Relaxed structures from a DFT study of interstitial O at the As core of the 90° Shockley partial in BAs (F-43m)

They can include metastable forms and reference structures, such as a clean host or a free molecule. Learned potentials proposed many of the starting structures, and made any amorphous part.

The defect in the dipole's cell (As288B288O), relaxed in r2SCAN:
577
Lattice="16.5858 -16.6472 0.0114 18.557 16.6472 -0.0169 0 0 13.5337" pbc="T T T"
As 17.343 -14.205 0.025
B 19.251 -13.496 0.024
As 13.31 -11.436 0.022
As 19.162 -11.424 0.017
B 15.257 -10.733 0.021
B 21.077 -10.703 0.011
As 9.29 -8.677 0.016
As 15.213 -8.653 0.015
As 21.045 -8.65 0.008
B 17.169 -7.965 0.013
As 17.18 -5.89 0.013
As 22.988 -5.916 0.003
B 24.932 -5.254 0.017
B 7.257 -5.173 0.009
B 13.264 -5.175 0.008
B 19.142 -5.205 0.009
As 24.961 -3.201 0.025
As 30.645 -3.224 -0.003
As 7.19 -3.08 0.002
As 13.336 -3.089 0.01
As 19.216 -3.133 0.009
B 21.187 -2.454 0
B 3.217 -2.432 0.024
B 15.347 -2.417 0.011
As 15.556 -0.343 0.026
B 17.535 0.347 0.01
B 0.994 0.353 0.034
As 17.754 2.421 0.022
As 30.075 2.384 0.044
As 6.494 2.487 0.005
As 12.056 2.555 0.024
B 25.867 3.02 0.009
B 19.726 3.116 0.031
B 31.992 3.133 0.03
B 13.99 3.179 0.011
As 25.864 5.132 0.01
As 14.07 5.229 0.009
As 19.877 5.191 0.008
B 27.858 5.85 0.003
B 16.013 5.904 0.006
B 21.868 5.87 0.005
As 10.251 7.981 -0.007
As 16.049 7.965 0.006
As 21.904 7.957 0.004
B 12.189 8.642 0.014
B 23.876 8.649 0.008
B 17.991 8.659 0.003
As 12.181 10.682 0.031
As 17.976 10.73 0.001
As 23.86 10.747 0.002
B 14.105 11.376 -0.004
B 19.914 11.429 0.001
As 19.84 13.506 0.001
B 15.947 14.178 -0.006
B 26.906 -2.573 0.106
As 2.994 -0.341 0.065
B 6.743 0.392 0.076
B 11.598 0.571 0.297
As 27.222 -0.579 0.408
B 9.946 0.565 0.992
As 29.498 -0.551 1.546
As 9.324 2.541 1.526
B 10.281 -5.125 1.649
As 10.301 -3.007 1.589
B 7.366 5.969 1.642
As 14.443 -14.212 1.722
B 16.36 -13.499 1.721
As 16.252 -11.427 1.711
As 22.045 -11.397 1.693
B 12.271 -10.78 1.708
B 18.185 -10.73 1.708
As 12.244 -8.669 1.7
As 18.144 -8.659 1.703
As 23.934 -8.648 1.678
B 8.295 -7.965 1.708
B 14.219 -7.968 1.707
B 20.084 -7.962 1.701
B 25.875 -7.999 1.695
As 25.873 -5.97 1.704
As 14.231 -5.874 1.706
As 20.097 -5.899 1.7
As 8.291 -5.84 1.696
B 16.213 -5.195 1.705
B 22.045 -5.218 1.696
As 22.109 -3.152 1.696
As 4.245 -3.106 1.717
As 16.289 -3.115 1.708
B 29.703 -2.578 1.697
B 24.061 -2.488 1.71
B 6.2 -2.367 1.729
B 12.381 -2.354 1.683
B 18.278 -2.429 1.7
As 18.469 -0.356 1.692
As 24.233 -0.405 1.671
B 20.47 0.338 1.665
B 33.242 0.346 1.687
B 14.682 0.365 1.728
As 14.882 2.441 1.708
As 20.733 2.407 1.687
As 3.649 2.453 1.708
B 28.898 2.986 1.705
B 16.839 3.127 1.71
B 22.784 3.071 1.67
B 5.523 3.194 1.688
B 11.172 3.308 1.685
As 28.842 5.121 1.695
As 16.956 5.198 1.7
As 22.861 5.161 1.688
As 11.201 5.312 1.692
B 24.866 5.829 1.71
B 13.137 5.939 1.698
B 18.92 5.891 1.699
As 13.156 7.975 1.705
As 18.962 7.967 1.696
As 24.881 7.95 1.7
B 15.087 8.659 1.698
B 20.923 8.659 1.695
As 15.072 10.713 1.698
As 20.91 10.743 1.694
B 16.994 11.418 1.693
B 22.864 11.453 1.695
As 16.922 13.485 1.688
B 18.833 14.197 1.691
As 18.625 16.288 1.699
B 27.803 -5.314 1.754
As 27.798 -3.286 1.798
As 12.72 -0.283 1.769
B 3.969 0.374 1.769
As 26.746 2.316 1.769
As 6.035 -0.268 1.867
B 26.193 0.289 1.931
As 9.84 -0.238 3.026
B 8.349 3.278 3.248
B 9.402 -2.299 3.29
As 32.285 -0.383 3.345
B 23.299 0.305 3.337
B 30.243 0.312 3.319
As 8.331 5.3 3.313
As 17.353 -14.204 3.407
B 19.257 -13.491 3.408
As 13.295 -11.448 3.398
As 19.162 -11.425 3.399
B 15.248 -10.742 3.398
B 21.079 -10.72 3.391
As 9.284 -8.683 3.397
As 15.21 -8.66 3.396
As 21.043 -8.664 3.39
B 11.255 -7.953 3.386
B 17.167 -7.969 3.394
B 22.973 -7.98 3.376
As 17.182 -5.894 3.393
As 22.973 -5.941 3.385
As 11.258 -5.834 3.368
B 24.914 -5.313 3.39
B 13.253 -5.16 3.398
B 19.143 -5.204 3.391
B 7.309 -5.112 3.397
As 24.926 -3.295 3.395
As 30.641 -3.206 3.409
As 13.305 -3.064 3.407
As 19.219 -3.133 3.388
As 7.296 -2.975 3.392
B 3.2 -2.436 3.401
B 15.335 -2.409 3.404
B 21.182 -2.447 3.384
As 21.344 -0.372 3.367
As 2.976 -0.344 3.416
As 15.543 -0.335 3.439
B 1.003 0.355 3.393
B 11.781 0.396 3.442
B 17.553 0.351 3.408
As 17.787 2.423 3.392
As 23.715 2.362 3.403
As 29.982 2.387 3.38
As 12.016 2.483 3.372
As 6.471 2.557 3.394
B 13.961 3.145 3.393
B 19.785 3.114 3.384
B 31.945 3.119 3.38
As 25.849 5.127 3.43
As 14.057 5.211 3.389
As 19.892 5.192 3.385
B 27.848 5.837 3.395
B 16.005 5.893 3.389
B 21.881 5.873 3.382
B 10.249 5.973 3.376
As 10.25 7.997 3.388
As 16.044 7.957 3.388
As 21.916 7.967 3.383
B 12.193 8.643 3.401
B 17.987 8.654 3.387
B 23.892 8.669 3.388
As 12.187 10.675 3.422
As 17.972 10.725 3.385
As 23.887 10.781 3.383
B 14.101 11.386 3.396
B 19.909 11.424 3.384
As 19.831 13.499 3.381
B 15.94 14.181 3.378
B 26.824 -2.588 3.507
B 25.821 3.009 3.471
B 6.924 0.561 3.694
As 26.512 -0.585 3.808
B 8.567 0.557 4.402
As 24.218 -0.563 4.925
As 9.186 2.522 4.927
As 10.289 -3.007 5.039
B 33.229 0.346 5.049
B 7.374 5.956 5.03
As 14.415 -14.216 5.088
B 16.344 -13.507 5.093
As 16.245 -11.432 5.091
As 22.043 -11.389 5.091
B 12.293 -10.748 5.088
B 18.179 -10.735 5.09
As 12.258 -8.653 5.079
As 18.139 -8.665 5.087
As 23.938 -8.651 5.065
B 8.293 -7.969 5.09
B 14.227 -7.96 5.085
B 20.078 -7.972 5.082
B 25.873 -7.982 5.088
As 25.872 -5.951 5.097
As 14.239 -5.873 5.083
As 20.087 -5.912 5.082
As 8.291 -5.847 5.085
B 27.807 -5.299 5.125
B 16.219 -5.195 5.084
B 22.031 -5.242 5.076
B 10.275 -5.127 5.066
As 22.078 -3.193 5.076
As 4.225 -3.125 5.085
As 16.299 -3.119 5.085
B 24.018 -2.575 5.072
B 29.66 -2.502 5.089
B 6.159 -2.371 5.082
B 18.287 -2.428 5.081
B 12.333 -2.348 5.119
As 18.482 -0.354 5.088
As 29.481 -0.408 5.058
B 20.463 0.344 5.067
B 3.849 0.37 5.121
B 14.565 0.371 5.142
As 14.871 2.44 5.088
As 20.725 2.414 5.081
As 3.647 2.459 5.089
B 16.842 3.122 5.077
B 22.752 3.096 5.08
B 28.97 3.089 5.097
B 5.528 3.214 5.091
B 11.121 3.179 5.059
As 11.172 5.239 5.063
As 16.957 5.196 5.079
As 22.851 5.178 5.081
As 28.89 5.176 5.083
B 13.116 5.905 5.081
B 18.923 5.885 5.076
B 24.852 5.856 5.099
As 13.144 7.955 5.089
As 18.963 7.962 5.077
As 24.875 7.962 5.085
B 15.082 8.641 5.079
B 20.923 8.651 5.076
As 15.072 10.696 5.079
As 20.906 10.735 5.074
B 16.992 11.417 5.075
B 22.858 11.439 5.074
As 16.925 13.489 5.071
B 18.839 14.198 5.072
As 18.637 16.29 5.061
As 27.794 -3.267 5.162
As 5.8 -0.289 5.173
As 12.488 -0.259 5.24
As 26.997 2.352 5.16
B 27.53 0.31 5.326
As 8.674 -0.268 6.405
As 11.272 -5.855 6.75
B 9.134 -2.33 6.664
As 21.413 -0.385 6.725
B 23.467 0.301 6.696
B 30.42 0.308 6.717
As 23.759 2.365 6.745
B 8.346 3.258 6.661
As 8.323 5.285 6.717
As 17.342 -14.205 6.789
B 19.251 -13.496 6.789
As 13.303 -11.439 6.781
As 19.162 -11.424 6.782
B 15.252 -10.735 6.784
B 21.076 -10.703 6.777
As 9.289 -8.678 6.783
As 15.211 -8.654 6.779
As 21.045 -8.65 6.774
B 11.262 -7.962 6.768
B 17.167 -7.966 6.779
B 22.98 -7.964 6.759
As 17.18 -5.891 6.778
As 22.987 -5.917 6.769
B 24.931 -5.255 6.787
B 7.258 -5.173 6.776
B 13.264 -5.176 6.774
B 19.142 -5.205 6.774
As 24.959 -3.202 6.799
As 30.641 -3.22 6.764
As 7.19 -3.08 6.769
As 13.336 -3.089 6.774
As 19.217 -3.132 6.774
B 21.189 -2.454 6.766
B 3.217 -2.432 6.79
B 15.347 -2.417 6.773
As 32.362 -0.377 6.75
As 2.994 -0.341 6.832
As 15.557 -0.343 6.785
B 17.537 0.347 6.763
B 0.993 0.353 6.799
B 6.743 0.392 6.844
As 17.767 2.42 6.768
As 30.039 2.382 6.774
As 6.494 2.487 6.773
As 12.056 2.555 6.789
B 25.856 3.024 6.809
B 19.749 3.116 6.756
B 31.968 3.132 6.77
B 13.991 3.179 6.774
As 25.86 5.135 6.781
As 14.071 5.23 6.775
As 19.883 5.191 6.771
B 27.854 5.848 6.772
B 16.014 5.904 6.771
B 21.873 5.871 6.773
B 10.248 5.95 6.752
As 10.25 7.981 6.76
As 16.05 7.965 6.772
As 21.906 7.958 6.772
B 12.188 8.643 6.782
B 23.878 8.65 6.777
B 17.991 8.659 6.768
As 12.18 10.683 6.8
As 17.976 10.73 6.768
As 23.86 10.747 6.77
B 14.103 11.378 6.764
B 19.914 11.43 6.767
As 19.84 13.506 6.767
B 15.943 14.179 6.761
B 26.901 -2.573 6.878
B 11.598 0.571 7.062
As 27.2 -0.575 7.183
B 9.947 0.565 7.758
As 29.49 -0.545 8.315
As 9.325 2.541 8.293
As 23.934 -8.648 8.445
B 10.282 -5.125 8.415
As 10.302 -3.007 8.355
B 12.382 -2.354 8.448
As 18.447 -0.363 8.45
B 20.439 0.319 8.423
As 20.675 2.396 8.442
B 22.714 3.077 8.41
B 7.366 5.969 8.409
As 14.431 -14.212 8.475
B 16.352 -13.5 8.479
As 16.25 -11.428 8.474
As 22.045 -11.397 8.459
B 12.277 -10.776 8.473
B 18.183 -10.731 8.473
As 12.247 -8.666 8.466
As 18.143 -8.66 8.469
B 8.298 -7.967 8.477
B 14.22 -7.967 8.472
B 20.083 -7.964 8.467
B 25.875 -7.998 8.462
As 25.873 -5.969 8.473
As 14.23 -5.874 8.472
As 20.094 -5.902 8.466
As 8.292 -5.841 8.463
B 27.802 -5.309 8.524
B 16.211 -5.197 8.471
B 22.044 -5.222 8.462
As 22.103 -3.157 8.464
As 4.245 -3.106 8.484
As 16.283 -3.118 8.472
B 29.7 -2.573 8.465
B 24.058 -2.484 8.485
B 6.2 -2.367 8.496
B 18.268 -2.437 8.464
As 24.219 -0.392 8.451
As 12.721 -0.284 8.533
B 33.24 0.347 8.451
B 3.968 0.374 8.535
B 14.684 0.364 8.49
As 26.86 2.338 8.515
As 14.884 2.441 8.467
As 3.648 2.453 8.474
B 28.937 2.988 8.451
B 16.843 3.125 8.464
B 5.522 3.194 8.454
B 11.174 3.308 8.451
As 28.856 5.128 8.46
As 16.956 5.197 8.463
As 22.858 5.164 8.465
As 11.201 5.311 8.459
B 24.877 5.822 8.488
B 13.138 5.938 8.465
B 18.919 5.889 8.461
As 24.882 7.946 8.47
As 13.157 7.975 8.472
As 18.962 7.966 8.462
B 15.088 8.658 8.464
B 20.922 8.659 8.461
As 15.072 10.713 8.464
As 20.91 10.743 8.46
B 16.994 11.418 8.459
B 22.864 11.452 8.462
As 16.922 13.485 8.453
B 18.833 14.198 8.457
As 18.624 16.289 8.464
As 27.794 -3.279 8.571
As 6.035 -0.268 8.634
B 26.19 0.319 8.715
As 9.842 -0.238 9.793
B 8.35 3.278 10.015
B 22.972 -7.98 10.143
As 11.262 -5.83 10.135
B 9.402 -2.3 10.056
As 21.252 -0.446 10.131
As 32.29 -0.383 10.111
B 23.155 0.206 10.094
B 30.254 0.314 10.087
As 30.014 2.391 10.148
As 12.019 2.482 10.138
B 31.96 3.121 10.144
As 8.331 5.3 10.08
B 21.869 5.875 10.15
B 10.25 5.972 10.143
As 21.912 7.968 10.15
As 19.831 13.5 10.147
B 15.943 14.181 10.144
As 17.346 -14.204 10.171
B 19.252 -13.491 10.173
As 13.301 -11.445 10.164
As 19.16 -11.426 10.165
B 15.251 -10.742 10.164
B 21.078 -10.72 10.158
As 9.3 -8.674 10.165
As 15.21 -8.662 10.162
As 21.042 -8.665 10.156
B 17.164 -7.974 10.161
B 11.264 -7.944 10.154
As 17.174 -5.902 10.16
As 22.973 -5.941 10.153
B 24.914 -5.309 10.158
B 13.255 -5.157 10.165
B 19.13 -5.219 10.158
B 7.309 -5.114 10.164
As 24.927 -3.289 10.166
As 19.193 -3.158 10.155
As 30.643 -3.205 10.174
As 13.305 -3.063 10.173
As 7.297 -2.976 10.159
B 21.142 -2.493 10.151
B 3.199 -2.436 10.167
B 15.332 -2.41 10.17
As 2.976 -0.343 10.182
As 15.538 -0.337 10.206
B 17.543 0.347 10.175
B 1.001 0.355 10.158
B 11.783 0.396 10.208
As 23.269 2.235 10.174
As 17.766 2.42 10.157
As 6.471 2.557 10.161
B 13.966 3.143 10.157
B 19.748 3.112 10.154
As 25.898 5.139 10.203
As 14.058 5.21 10.155
As 19.881 5.192 10.152
B 16.006 5.891 10.155
B 27.877 5.859 10.163
As 10.251 7.997 10.154
As 16.044 7.955 10.154
B 12.193 8.643 10.168
B 17.987 8.653 10.153
B 23.891 8.666 10.156
As 12.188 10.676 10.188
As 17.972 10.725 10.151
As 23.887 10.78 10.15
B 14.102 11.387 10.162
B 19.908 11.425 10.15
B 26.82 -2.567 10.281
B 26.096 3.029 10.303
B 6.925 0.561 10.461
As 26.492 -0.556 10.59
O 24.981 2.229 10.578
B 8.568 0.556 11.169
As 24.189 -0.557 11.681
As 9.187 2.522 11.693
As 23.938 -8.65 11.832
As 12.268 -8.644 11.847
B 20.077 -7.974 11.849
As 20.083 -5.916 11.85
B 22.028 -5.246 11.844
B 10.275 -5.127 11.833
As 22.069 -3.201 11.844
As 10.288 -3.007 11.807
B 24.008 -2.572 11.836
B 6.158 -2.371 11.849
As 29.494 -0.415 11.823
B 20.429 0.325 11.843
B 33.233 0.345 11.816
B 11.124 3.179 11.826
As 11.173 5.238 11.83
As 16.953 5.195 11.848
As 22.834 5.17 11.841
B 13.117 5.903 11.848
B 18.918 5.885 11.846
B 7.373 5.957 11.797
As 18.961 7.961 11.844
B 15.083 8.64 11.846
B 20.921 8.652 11.844
As 15.073 10.695 11.844
As 20.905 10.735 11.841
B 16.993 11.416 11.842
B 22.857 11.439 11.841
As 16.926 13.488 11.838
B 18.84 14.198 11.839
As 18.639 16.29 11.828
As 14.419 -14.217 11.861
B 16.346 -13.507 11.863
As 16.245 -11.432 11.86
As 22.042 -11.389 11.858
B 12.311 -10.734 11.859
B 18.179 -10.736 11.858
As 18.138 -8.666 11.854
B 8.293 -7.972 11.856
B 14.232 -7.955 11.853
B 25.874 -7.982 11.854
As 25.873 -5.951 11.862
As 14.24 -5.871 11.851
As 8.29 -5.848 11.852
B 27.808 -5.297 11.889
B 16.217 -5.196 11.852
As 27.797 -3.264 11.925
As 4.225 -3.125 11.851
As 16.293 -3.121 11.854
B 29.666 -2.505 11.855
B 18.276 -2.436 11.851
B 12.333 -2.349 11.887
As 18.46 -0.363 11.863
As 5.799 -0.289 11.939
B 3.848 0.37 11.887
B 14.565 0.37 11.913
As 14.869 2.439 11.859
As 20.629 2.406 11.88
As 3.644 2.459 11.855
B 16.839 3.121 11.852
B 22.61 3.092 11.881
B 29.087 3.112 11.909
B 5.526 3.214 11.857
As 28.922 5.192 11.857
B 24.856 5.841 11.86
As 13.145 7.953 11.855
As 24.872 7.954 11.851
As 12.488 -0.259 12.008
As 27.19 2.387 11.985
B 27.559 0.322 12.094
As 8.674 -0.268 13.172
B 9.134 -2.33 13.431
B 8.346 3.258 13.426
B 11.263 -7.961 13.535
B 22.98 -7.963 13.527
As 11.273 -5.855 13.518
As 21.412 -0.384 13.494
As 32.369 -0.379 13.518
B 23.465 0.303 13.455
B 30.431 0.305 13.485
As 23.753 2.366 13.472
As 8.323 5.285 13.483
B 10.248 5.95 13.518
